crystal & space group & case & method & remark & result & measured \\
\hline
Mo$_{3}$Ti$_{3}$C$_{2}$P$_{4}$ & P$\bar{3}$m1 & - & PET-OMAD-S (machine-learned potential) & - & lowest zone-centre optic mode frequency (negative when imaginary) 83.04 1/cm & - \\
ordered Sn$_{0.5}$Si$_{0.5}$O$_{2}$ & F$\bar{4}$3m & - & PBEsol & without LO-TO splitting & highest optical phonon frequency at Γ 1082 1/cm & - \\
alpha-quartz silicon dioxide & P3$_{2}$21 & P = 10 GPa & PBE+D3(BJ) & - & average electron effective mass 0.47 m₀ & SiO2 (amorphous): electron mass = 0.5 m_e (film, tunnelling effective mass, thermally grown thin oxide, Fowler-Nordheim tunnelling) \\
ordered Sc$_{0.8}$In$_{0.2}$N & C2/m & uniaxial strain ∥ [100]: +2%, transverse dimensions constant & PBE & - & elastic strain energy 5.496 meV per atom; longitudinal stress in uniaxial tension (+) or compression (−) 7.356 GPa & - \\
TaLa$_{2}$AsO$_{8}$ & Cm & (001) plane strained biaxially by -1% & PBEsol & - & elastic strain energy 0.954 meV per atom; mean in-plane normal stress in the tension-positive convention -1.072 GPa & - \\
elemental selenium & R$\bar{3}$m & P = 1 GPa & PET-OMAD-S (machine-learned potential) & doubtful: it includes the strain energy of another functional's geometry & H − H(P3221) 80.51 meV per atom & - \\
NbRb$_{3}$O$_{8}$ & I$\bar{4}$2m & (100) plane strained biaxially by -1% & PBE & - & average electron effective mass 2.25 m₀ & - \\
NbBiPb$_{2}$O$_{6}$ & Pmm2 & - & r2SCAN+rVV10 & - & average electron effective mass 0.54 m₀ & - \\
GaSn11 & Cm & - & MACE-MPA-0 (machine-learned potential) & - & K$_{0}$ 45 GPa & - \\
SnCdS$_{2}$ & R$\bar{3}$m & - & PBE & - & formation energy per atom -0.51 eV/atom & - \\
Pd$_{2}$BaP$_{2}$ & P4/mmm & P = 0.5 GPa & PBEsol & - & calculated E$_{g}$ 0.00 eV & - \\
thallium gallium sulfide & I4/mcm & - & PBEsol & - & calculated direct band gap 0.494 eV & TlGaS2 (monoclinic, C2/c): smallest direct gap = 2.62 eV (single crystal, low temperature, exciton peak plus estimated exciton binding energy, exciton absorption) \\
GaBCO & - & isolated sheet & PBEsol & - & average two-dimensional elastic modulus E$_{2D}$ 241.2 N/m & - \\
AlB$_{2}$N$_{3}$ & Cm & (001) plane strained biaxially by -1.2% & rev-vdW-DF2 & - & average volume per atom 8.9 Å³ per atom & - \\
In$_{2}$BiYO$_{6}$ & P$\bar{3}$m1 & (0001) plane strained biaxially by +1.5% & PBEsol & - & lattice constant a 3.726 angstrom; unit-cell parameter c 12.29 angstrom; density 7.009 g/cc; avg. NN distance r$_{NN}$ 2.157 angstrom; shortest In–neighbor distance in the first coordination shell 2.080 angstrom; largest In–ligand distance in the first coordination shell 2.152 angstrom & - \\
elemental silver & - & - & GFN1-xTB (tight binding) & - & K$_{0}$ 113 GPa & bulk modulus = 100 GPa (approximate value) \\
V6BC3 & Amm2 & - & PET-OMAD-S (machine-learned potential) & - & K$_{0}$ 292 GPa & - \\
FeSrCO$_{2}$ & P4/mmm & - & PW91+U & - & magnetic moment per atom 0.41 μB per atom & - \\
6H-carborundum & P6$_{3}$mc & (0001) plane strained biaxially by -1.6% & PBEsol & - & hole effective mass (harmonic mean over directions) 0.725 m₀ & unstrained SiC (6H, P63mc): hole mass = 1 m_e (single overall value) \\
Al$_{2}$Ca & I4/mmm & at the lattice parameters of CaMg$_{2}$ & LAK & - & density of states within about 0.2 eV of the Fermi energy 0.414 states/eV per atom & - \\
Mg2AgCd & Fm-3m & - & r2SCAN & - & average volume per atom 19.2 Å³ per atom & - \\
OsCdSr$_{2}$O$_{6}$ & Fm$\bar{3}$m & - & PBEsol & - & lattice constant a 8.194 angstrom; density 6.929 g/cc; avg. NN distance r$_{NN}$ 2.136 angstrom & - \\
wurtzite ZnO & P63mc & +2% uniaxial strain along [1-100] & SevenNet-l3i5 (machine-learned potential) & - & elastic strain energy 1.717 meV per atom; longitudinal stress in uniaxial tension (+) or compression (−) 2.250 GPa & - \\
Fe$_{4}$V$_{4}$CO & Pmmm & at the lattice parameters of Mn$_{4}$Fe$_{4}$CO & PBEsol & - & density of states within about 0.2 eV of the Fermi energy 1.143 states/eV per atom; electron spin polarization in an energy window around E$_{F}$ -29.26 %; highest spin magnetic moment among all atomic sites 1.853 Bohr magnetons & - \\
ordered In$_{0.75}$Ga$_{0.25}$P & Cmmm & - & r2SCAN & without LO-TO splitting & highest optical phonon frequency at Γ 290 1/cm & - \\
MoCr$_{2}$O$_{9}$ & Cmmm & - & PET-MAD-S 1.6 (machine-learned potential) & - & G$_{H}$ 108.7 GPa; VRH-averaged elastic modulus E 269.7 GPa & - \\
TlKF$_{4}$ & I4/mcm & - & PBE & doubtful & avg. NN distance r$_{NN}$ 2.264 angstrom; avg. NN distance at the Tl site (4 neighbors) 2.177 angstrom & - \\
CsAgF3 & I4/mcm & +1.6% biaxial strain in the (001) plane & PBEsol & - & density of states within about 0.2 eV of the Fermi energy 0.217 states/eV per atom; elastic strain energy 1.146 meV per atom; mean in-plane normal stress in the tension-positive convention 0.706 GPa & - \\
ordered SnS$_{1.75}$Se$_{0.25}$ & Cm & (100) plane strained biaxially by +3% & PBEsol+D3(BJ) & - & calculated E$_{g}$ 0.63 eV & - \\
WPbO$_{5}$ & Pmn2$_{1}$ & P = 6 GPa & PBEsol & - & lattice constant a 3.751 angstrom; lattice parameter b 3.836 angstrom; unit-cell parameter c 14.12 angstrom; density 7.702 g/cc; avg. NN distance r$_{NN}$ 1.906 angstrom; average Pb-site bond length (first coordination sphere) 2.021 angstrom & - \\
Sr2PbSnF8 & P4mm & - & PBE+D3(BJ) & - & formation energy per atom -3.08 eV/atom & - \\
ordered Sc$_{0.6}$Ga$_{0.4}$N & I4/mmm & - & PET-OMAD-S (machine-learned potential) & - & average volume per atom 10.6 Å³ per atom & - \\